Calculated properties

Task: estimate the r2SCAN+D3(BJ) result for triclinic C<sub>6</sub>H<sub>6</sub>N<sub>4</sub>O<sub>2</sub> [P-1] (biaxially strained by +3% in the (001) plane) (remark: doubtful).
Answer: hole effective mass (harmonic mean over directions) 4.373 m_0